Calculated properties

formula & space group & method & volume [Å³/atom] \\
\hline
Y$_3$Pd$_4$Zn$_7$ & C2/m, monoclinic & r2SCAN & 18 \\
Mg5GaSn6 & Cmmm & r2SCAN & 23 \\
Ga2SnBi2 & I4/mmm & r2SCAN+rVV10 & 26 \\
ZrVO$_4$ & I4$_1$/a, tetragonal & r2SCAN+U & 11 \\